zinc blende SiGe, P–F complex (P_{Ge}–F_{i}), an ordered alloy, charge 0, C3v symmetry; r2SCAN; F-Si bond distance at the defect in the 64-site cell with one k-point: 1.763 Å; mean P–Si distance over 3 neighbors of the defect P atom in a 64-site cell with one k-point: 2.342 Å; total spin moment m_spin: 0 μB
β-Si3N4(0001) with 6.0 F and 6.0 NH per nm², surface F atom (bonded to Si, and to Al of the adsorbate; level with the adsorbate-free surface's top heavy atom) beside intact adsorbed AlCl3, coverage 0.67 per nm²; r2SCAN+rVV10; bond length d(F-Si): 1.67 Å; substrate–adsorbate bond distance d(F–Al): 1.88 Å